DFT (PBEsol) gives the AlCu2 (001) surface in Cmcm, orthorhombic (t_film = 8.5 Å) a near-Fermi-level density of states (DOS, window half-width ≈ 0.2 eV) of 0.374 states/eV per atom.
DFT (PBEsol) gives a Se dopant on a P site (SeP) (site 1 of 2) in La5P4S in C2/m, monoclinic (1 out of 12) a near-Fermi-level density of states (DOS, window half-width ≈ 0.4 eV) of 0.278 states/eV per atom.
DFT (PBEsol) predicts that the (100) surface of SrScSb in P4/nmm (6.8 Å film) has a near-Fermi-level density of states (DOS, window half-width ≈ 0.2 eV) of 1.064 states/eV per atom.
hybrid DFT (HSE06) gives Zr5Ge3 in P6_3/mcm, hexagonal a near-Fermi-level density of states (DOS, window half-width ≈ 0.4 eV) of 0.385 states/eV per atom.
DFT (PBEsol) gives Si3Ge2Sn in I-4m2, tetragonal an elastic constant C33 of 119.3 GPa, an elastic constant C44 of 55.54 GPa, a ν_VRH of 0.244 and an empirically estimated Vickers hardness of 6.854 GPa.
DFT (r2SCAN) gives Ga3Ni2Co in P4/mmm, tetragonal a near-Fermi-level density of states (DOS, window half-width ≈ 0.4 eV) of 0.498 states/eV per atom.
optB88-vdW predicts that a (10-10) film of Ta2NbP3 (about 10 Å thick ({11-20} on the underlying hexagonal axes), with Ti for the outermost Ta) has a vacuum work function of 4.23 eV.
DFT (r2SCAN) gives an Au dopant on an Ag site (AuAg) in GaAgMgCa in F-43m, cubic (1 out of 8) a unit cell dimension a of 6.967 Å, a mean dopant-site bond length (CN = 8) of 2.983 Å and a per-atom volume change ΔV/V0 of -0.215 %.
DFT (r2SCAN) predicts that a Bi dopant on a Sn site (BiSn) in Sn2Ir in Fm-3m, cubic (1 out of 16) has a near-Fermi-level density of states (DOS, window half-width ≈ 0.4 eV) of 0.409 states/eV per atom.
DFT (r2SCAN) gives Al4LuLa3O12 in Im-3m, cubic (remark: doubtful) a direction-averaged hole mass mh (harmonic mean) of 0.870 mₑ.
vdW-DF2 gives the Al2In3P4As (010) surface in Imm2, orthorhombic (t_film = 8.1 Å) (remark: doubtful: it includes the strain energy of another functional's geometry) an E_surf of 0.70 J m-2.
hybrid DFT (HSE06) predicts that a (100) film of AlIr4 (film thickness ~9 Å, {310}-oriented with respect to the parent cubic axes, Cu in place of the outermost Ir) has a computed E_gap of 0.00 eV.
hybrid DFT (HSE06) predicts that Zn2Ge2Sb3As in C2, monoclinic has a computed E_gap of 0.57 eV.
rVV10 gives a sheet of NiTaTe2 in Pmna, orthorhombic (2-layer slab) a vacuum work function of 4.38 eV.
optB88-vdW gives the Bi2MgSr2 (110) surface in Cmc2_1, orthorhombic (t_film = 4.7 Å) an electron affinity of 2.30 eV.
hybrid DFT (HSE06) predicts that a (101) film of Mn2WTa3 (film thickness ~12 Å, {310}-oriented with respect to the parent cubic axes, Fe in place of the outermost Mn) (remark: doubtful: the result may owe much to the strain of another method's geometry) has a vacuum work function of 4.29 eV.
DFT (r2SCAN) gives a neutral Pd-on-Sn antisite defect (PdSn) (site 2 of 2) in BiSn3Pd12 in P4/mmm, tetragonal (32-atom cell, chemical potentials of the pure elements) an E_f of 1.86 eV.
MACE-MPA-0 (machine-learned potential) predicts that a W dopant on a Mg site (WMg) in antifluorite magnesium silicide (1 out of 32) has a substitution energy E_sub of 1.67 eV.
hybrid DFT (HSE06) predicts that the antifluorite rubidium oxide (110) surface (t_film = 19.0 Å) has an electron affinity of 0.96 eV.
r2SCAN+SOC predicts that the ZnRb2AsH (010) surface in P2_1/m, monoclinic (t_film = 8.4 Å) has a VBM depth below vacuum of 2.44 eV.
DFT (PBEsol) predicts that the Y2Ba3O6 (101) surface in I4/mmm, tetragonal (t_film = 12.8 Å) has an E_surf of 0.61 J m-2.
PET-OMat-S (machine-learned potential) predicts that NiScLaS3 in P2_1/m, monoclinic has an arithmetic mean of the Voigt and Reuss shear moduli of 41.43 GPa, a Hill-averaged Young's modulus of 106.0 GPa, a ν_VRH of 0.280, a polycrystalline longitudinal elastic wave velocity vl of 5.348 km s⁻¹, a vt (polycrystal) of 2.957 km s⁻¹ and a θD^el of 362.7 K.
rSCAN predicts that a neutral In-on-Ga antisite (site 4 of 4) in InGa7P8 in Amm2 (32-atom cell) has a computed largest energy gap near the Fermi level of 1.676 eV and a computed energy separation between the highest filled and lowest empty states of 1.676 eV.
PBEsol+SOC predicts that the Np2NSb (11-20) surface in R-3m, rhombohedral (t_film = 6.7 Å) has an E_surf of 1.32 J m-2.
mBJ predicts that a F dopant on a N site (FN) in pyrite-type SiN2 (1 out of 16) has a computed largest energy gap near the Fermi level of 5.127 eV and a computed energy separation between the highest filled and lowest empty states of 5.127 eV.
DFT (r2SCAN) predicts that In2AlGa3P4As2 in C2 has a ΔHf of -0.47 eV atom⁻¹.
SCAN+rVV10 gives a neutral Cr-on-Nb antisite defect (CrNb) in MnCrNb2 in P4/mmm, tetragonal (32-atom cell, chemical potentials of the pure elements) (remark: doubtful: it includes the strain energy of another functional's geometry) an E_f of 1.18 eV.
hybrid DFT (HSE06) gives AgFeRh4AlGa in I-4m2 a near-Fermi-level density of states (DOS, window half-width ≈ 0.4 eV) of 0.248 states/eV per atom, a spin polarization near EF of -29.25 % and a maximum local spin moment of 3.689 μB.
HSEsol gives a (110) film of AlCo2Ru (thickness of about 8 Å, with substitution of the outermost Al by Ga) (remark: doubtful) a vacuum work function of 4.87 eV.
r2SCAN+D3(BJ) gives Mo2Ta2SSe6I in Cm, monoclinic (middle dopant pair) (remark: doubtful: the average over energy may be far from the value at the Fermi level itself, and can even change the other way) a near-Fermi-level density of states (DOS, window half-width ≈ 0.4 eV) of 0.346 states/eV per atom.
vdW-DF-C09 predicts that a Pb dopant on an In site (PbIn) in AlInCu2S2Se2 in P1, triclinic (1 out of 4) (remark: doubtful: it includes the strain energy of another functional's geometry) has a substitution energy E_sub of 1.15 eV.
r2SCAN+rVV10 gives a neutral Ga-site vacancy (VGa) (12-fold site) in Ga6Ni4Y in P-6m2, hexagonal (33-atom cell, chemical potentials of the pure elements) an E_f of 1.96 eV.